DFT results

HSE06 hybrid DFT run on Al5N2PAs2 (R3m) (remark: doubtful: it includes the strain energy of another functional's geometry) finished: formation energy = -0.60 eV per atom